Formula & Symmetry & Theory & Enthalpy of formation [eV atom⁻¹] \\
\hline
BaCuFeO3 & P4/nmm, No. 129 & r2SCAN+U & -1.9 \\
MnCoAl & Imma, No. 74 & DFT (r2SCAN) & -0.2 \\
PtGaTaTe5 & Cm & r2SCAN+rVV10 & -0.4 \\
Zr2Mn3Ga & R-3m, No. 166 & DFT (r2SCAN) & -0.3 \\